Task: estimate the r2SCAN result for K3InI4 [I4/mmm] (remark: without LO-TO splitting).
Answer: maximum zone-center phonon frequency (no LO-TO splitting) 110 cm-1

Task: estimate the BLYP result for tetragonal Ba₂MgS₂Cl₂ [I4/mmm, #139].
Answer: ΔH_f -2.17 eV per atom